Simulation summary

1. (112)-oriented La3CrN5 surface (space group I4/mcm), terminated by a half-occupied layer of La, with N beneath, from the bulk band edges: r2SCAN meta-GGA CBM depth below vacuum 1.3 eV
2. TiW (space group Fd-3m), dilute Ba solute: r2SCAN meta-GGA (remark: it replaces W) solution energy E_sol at solute saturation 4.87 eV, solute relaxation volume 11.9 Å³ per solute atom
3. MgBr2 (space group P-3m1), (10-10) surface, ending in Br over Mg, from the bulk band edges: r2SCAN+rVV10 CBM depth below vacuum 2.7 eV
4. rhombohedral beta-copper(I) thiocyanate, Si_N center, chemical potentials set by the host's decomposition products: r2SCAN with HSE06 band edges defect formation energy at the valence band maximum (q = +2) 5.86 eV, defect formation energy at the valence band maximum (q = +1) 5.62 eV, defect formation energy at the valence band maximum (q = 0) 6.12 eV, defect formation energy at the valence band maximum (q = -1) 7.53 eV
5. CaSi(BO3)2 (space group R-3), V_B center, Δμ at the growth limit of lowest defect ΔHf: r2SCAN with HSE06 band edges defect formation energy at the valence band maximum (q = -3) 15.60 eV
6. (011)-oriented SrCu2Ga5 surface (space group Immm), terminated by a half-occupied layer of Sr, with Ga beneath: r2SCAN meta-GGA azimuthally averaged tensile surface stress 1.2 N/m
7. PbTaS2 (space group P6_3/mmc): r2SCAN meta-GGA volume per atom 22 Å3/atom
8. Ca2CuZn2P3 (space group P6_3/mmc), V_Ca center, Δμ at the growth limit of lowest defect ΔHf: r2SCAN with HSE06 band edges (remark: further charges may be stable) defect formation energy at the valence band maximum (q = -2) 1.08 eV
9. Ag3FeF8 (space group P1), (100) surface, ending in F over 3 F: r2SCAN meta-GGA work function Φ 8.1 eV
10. LiPN2 (space group I-42d), (110) surface, ending in N over LiP, from the bulk band edges: r2SCAN meta-GGA ionization energy 6.8 eV
11. Ge3O4 (space group P42/mbc), self-trapped electron: r2SCAN meta-GGA polaron binding energy 0.01 eV, Ec − Et 1.56 eV, energy cost of the lattice distortion 1.55 eV
12. β-silicon nitride, Mg_Si–Mg_Si center: r2SCAN meta-GGA (remark: the host may rearrange around Mg_Si–Mg_Si(-1)) association energy (Mg_Si (q = -1) + Mg_Si (q = 0) → (Mg_Si–Mg_Si) (q = -1), energy released on pairing) 0.50 eV
13. Na2Sb4O7 (space group C2/c), H_i center: HSE06 hybrid DFT charge-state transition level (+1/-1) referenced to the VBM 2.77 eV, charge-state transition level (+1/-1) under the CBM 1.27 eV
14. KNaLaNbO5 (space group P4/nmm), Na_K center, Δμ at the growth limit of lowest defect ΔHf: r2SCAN with HSE06 band edges (remark: further charges may be stable) defect formation energy at the valence band maximum (q = 0) 0.39 eV
15. ZrO2, He migration by the interstitial mechanism, monoclinic, charge 0: RPA+ on HSE06's orbitals (remark: this method missed its lab check) barrier height for (1 0 0) in-plane migration 1.68 eV
16. Y3CuSiS7 (space group P63), Y vacancy: HSE06 hybrid DFT charge-state transition level (+3/+1) referenced to the VBM 0.15 eV, charge-state transition level (+3/+1) under the CBM 2.60 eV, charge-state transition level (+1/-2) referenced to the VBM 0.75 eV, charge-state transition level (+1/-2) under the CBM 2.00 eV, charge-state transition level (-2/-3) referenced to the VBM 1.17 eV, charge-state transition level (-2/-3) under the CBM 1.58 eV